Task: estimate the transition-state theory on optB88-vdW//r2SCAN+rVV10 result for the reaction O-H* + Hf(NMe2)4 → O-Hf(NMe2)3* + HNMe2 (Hf(NMe2)4 = tetrakis(dimethylamido)hafnium) at a full inhibitor layer of (dimethylamino)trimethylsilane (bound by SiMe3(NMe2) + H* → SiC3H9* + C2H7N; 2.8 per nm²), less one molecule per cell, on wurtzite-structure (B4) CoO(0001) with 5.7 bridging OH per nm², standing in for the native oxide of cobalt (1.40 nm² cell, gas at 10 Pa) (remark: not checked against measurements; this method nearly closes the oxide's gap; with estimated vibrations).
Answer: Arrhenius activation energy referenced to the adsorbed state at 250 °C 0.05 eV, log10 of the rate constant from the adsorbed state in s⁻¹ at 250 °C 12.6, base-10 logarithm of the reverse rate coefficient in s⁻¹ at 250 °C 4.7 and decadic logarithm of the reaction probability per incident molecule at 250 °C -5.6

Task: estimate the HSE06-D3(BJ)//r2SCAN+rVV10 result for the reaction O-H* + Ru(EtCp)2 → O-Ru(EtCp)* + EtCpH (Ru(EtCp)2 = bis(ethylcyclopentadienyl)ruthenium) at a full inhibitor layer of (dimethylamino)dimethyl(octyl)silane (bound by SiMe2(nOct)(NMe2) + H* → SiC10H23* + C2H7N; 2.8 per nm²), less one molecule per cell, on OH-terminated amorphous SiO2 (4.1 OH nm⁻²) (1.45 nm² cell) (remark: not checked against measurements; one patch of a glass that a learned potential made; the reference layer relaxed to a lower form; the slab has a lower form).
Answer: E(adsorbed products) − E(separated reactants) 1.19 eV

Task: estimate the transition-state theory on rev-vdW-DF2//r2SCAN+rVV10 result for the reaction MoF6 → MoF5* + F* at a full inhibitor layer of acetylacetone (enol) (bound by Hacac → C5H7O2* + ½ H2; 3.4 per nm²) on bare TiN(100) (1.78 nm² cell, gas at 10 Pa) (remark: not checked against measurements; a product has no bond to the surface, and might desorb; each molecule is taken to wait as the bound ion; from a constrained structure, not a true saddle; its electronic state is in doubt; the top may be a constrained point on the way into the layer; with estimated vibrations).
Answer: base-10 logarithm of the reverse rate coefficient in s⁻¹ at 400 °C -3.1

Q: What does transition-state theory on rev-vdW-DF2//r2SCAN+rVV10 give for the reaction [C6H6N]* + Si(OH)(OtBu)3 → OH* + [C6H6N]Si(OtBu)3* (Si(OH)(OtBu)3 = tris(tert-butoxy)(hydroxy)silane) at a full inhibitor layer of aniline (bound by aniline → C6H6N* + ½ H2; 1.9 per nm²) on clean Ru(0001) surface (1.57 nm² cell, gas at 10 Pa) (remark: not checked against measurements; an unconfirmed saddle; with estimated vibrations)?
A: The log10 of the rate constant from the adsorbed state in s⁻¹ at 250 °C is 1.4.